DFT results

* Ba1 Bi1 Ca1 (#139): r2SCAN+rVV10 density of states at the Fermi level with spin-orbit coupling 0.13 per eV per atom
* Al2 C1 Cr1 Ta3 (#227): r²SCAN density of states at the Fermi level with spin-orbit coupling 0.28 per eV per atom, cohesive energy with SOC 6.34 eV atom⁻¹
* La5Ru2Pt2 (Cmce): r²SCAN density of states at the Fermi level with spin-orbit coupling 0.68 per eV per atom, cohesive energy with SOC 5.28 eV atom⁻¹
* Al1 Au5 (#65): r²SCAN density of states at the Fermi level with spin-orbit coupling 0.29 per eV per atom
* BaCd2BiSb (P3m1): r2SCAN+rVV10 density of states at the Fermi level with spin-orbit coupling 0.03 per eV per atom
* Sr3Ag2Bi3 (Cmcm): r2SCAN+rVV10 density of states at the Fermi level with spin-orbit coupling 0.30 per eV per atom
* La4Pt3Cu (Pmm2): r²SCAN density of states at the Fermi level with spin-orbit coupling 0.79 per eV per atom, cohesive energy with SOC 5.32 eV atom⁻¹
* Au2 Ga2 Zn1 (#194): r²SCAN density of states at the Fermi level with spin-orbit coupling 0.32 per eV per atom
* Pd1 Pt2 Sr2 (#71): r²SCAN density of states at the Fermi level with spin-orbit coupling 0.39 per eV per atom
* Mo1 Ni1 Pt1 Rh1 (#119): r²SCAN density of states at the Fermi level with spin-orbit coupling 0.73 per eV per atom
* Ga2 Te3 Tl2 (#12): r2SCAN+rVV10 density of states at the Fermi level with spin-orbit coupling 0.02 per eV per atom
* Li8CdTl3 (Cm): r²SCAN density of states at the Fermi level with spin-orbit coupling 0.31 per eV per atom